Computed values

When a substitutional rubidium impurity at the potassium site in K2ScRuO6 (space group Fm-3m) (1 in every 8 substituted) is calculated with TPSS (remark: doubtful: it includes the strain energy of another functional's geometry), the substitution energy E_sub is 0.31 eV.
We ran r²SCAN+rVV10 on a substitutional iron impurity at the niobium site in cubic pyrochlore calcium pyroniobate (1 in every 8 substituted) and found that its substitution energy E_sub is 6.60 eV.
We ran hybrid DFT (HSE06) on a substitutional sulfur impurity at the oxygen site (site 2 of 8) in Ga3AlSiO8 (space group Cm) (1 in every 16 substituted) (remark: doubtful: it includes the strain energy of another functional's geometry) and found that its substitution energy E_sub is 4.58 eV.
When a substitutional antimony impurity at the aluminum site (site 2 of 2) in strontium dialuminate (SrAl4O7) (space group C2/c) (1 in every 16 substituted) is calculated with DFT (r2SCAN), the substitution energy E_sub is 5.93 eV.
We ran DFT (PBEsol) on a substitutional aluminum impurity at the gallium site (site 3 of 3) in ScCu4Ga3O8 (space group P2/m) (1 in every 6 substituted) and found that its substitution energy E_sub is -2.73 eV.
We ran DFT (PBEsol) on Hf substituting for In in CuInTe2 (space group I-42d) (1 in 8) and found that its substitution energy E_sub is 0.56 eV.
When As substituting for Sn (site 2 of 2) in Sn3Te4 (space group R-3m) (1 in 12) is calculated with optB86b-vdW (remark: doubtful: it includes the strain energy of another functional's geometry), the substitution energy E_sub is 0.65 eV.
We ran DFT (LDA) on a substitutional tin impurity at the aluminum site (3-fold site) in BaSr4InAl5 (space group P-6m2) (1 in every 20 substituted) (remark: doubtful: it includes the strain energy of another functional's geometry) and found that its substitution energy E_sub is -0.89 eV.
When a substitutional niobium impurity at the vanadium site in Hf2TiV2S10 (space group P-3m1) (1 in every 6 substituted) is calculated with r²SCAN+rVV10, the substitution energy E_sub is -0.90 eV.
We ran hybrid DFT (HSE06) on a substitutional iridium impurity at the aluminum site in iron monoaluminide (FeAl) (space group Pm-3m) (1 in every 16 substituted) (remark: doubtful: it includes the strain energy of another functional's geometry) and found that its substitution energy E_sub is -8.11 eV.
When a substitutional sulfur impurity at the oxygen site (next to 4 Nd) in neodymium tin oxide (Nd2Sn2O7) (space group Fd-3m) (1 in every 28 substituted) is calculated with DFT (r2SCAN) (remark: doubtful), the substitution energy E_sub is 5.74 eV.
When a substitutional gallium impurity at the boron site in AlB3N4 (space group P-43m) (1 in every 12 substituted) is calculated with DFT (PBEsol), the substitution energy E_sub is 1.72 eV.